Calculated properties

Compound	Symmetry	Case	Method	Atom-projected moment m of the V atoms closest to the surface [μ_B]	Atom-projected moment m of the Mn atoms closest to the surface [μ_B]
MnV4Se8	F-43m	(100) surface, ending in 2 Se over 2 Se and 2 V	r²SCAN	1.41	4.18